Simulation summary

CsHS (P21/m, no. 11) by DFT-HSE06 => calculated Eg^dir 4.257 eV
ordered Mg0.5Zn0.5Te (R3m, no. 160), (0001) biaxial strain, ε∥ = +1.5%, ε⊥ = 0 by DD-r2SCANH => calculated Eg^dir 2.425 eV